rev-vdW-DF2 gives the band of the Hf-O stretch of OH bonded to Hf (mixed with the bend of OH bonded to Hf; the 3rd highest in wavenumber of 3 such; 2 modes per cell) at the reacting site before the step Hf-O-H* + SiCl4 → Hf-O-SiCl3* + HCl (earlier: HfCl4 binds at O-H and loses Cl as HCl, then H2O replaces the grafted group's Cl with OH, releasing HCl (three times)) on α-cristobalite SiO2(101) with 4.9 single silanols per nm² (1.6 nm² cell) (remark: such values missed their lab check in r2SCAN+rVV10) an intensity-weighted mean harmonic frequency of 531 1/cm.
RPBE at r²SCAN's lattice predicts that the complex formed by C substituting for O and Mg substituting for Hf in o-HfO₂ (Pca2₁, no. 29) (charge +1, at a 3-fold site of O, C1 symmetry, local vibrational mode: the highest of 2) (remark: its lab check passed, but had no case like this) has a harm. freq. of 1065 1/cm.
rev-vdW-DF2 predicts that the band of the Zn-C stretch of CH2 bonded to C and Zn (mixed with the Ga-O stretch of O bonded to Ga, In and Zn; one mode per cell) at the reacting site before the step O-H* + O-ZnEt* → (O)2Zn* + C2H6 (earlier: ZnEt2 binds at O-H and loses Et as C2H6) on amorphous InGaZnO₄ surface model (OH coverage = 6.9 nm⁻²) (1.2 nm² cell) (remark: such values missed their lab check in r2SCAN+rVV10; one small patch, and a learned potential made the glass) has a harm. freq. of 522 1/cm.
rev-vdW-DF2 predicts that the band of the bend of SiH bonded to three Si (8 modes per cell) at the reacting site after the step GaCl3(g) → GaCl2* + Cl* (at two bonded surface atoms (bare Si and bare Si)) on Si(110) surface with all other sites capped by H (1.3 nm² cell) (remark: the product may have lower forms) has an intensity-weighted mean harmonic frequency of 605 1/cm.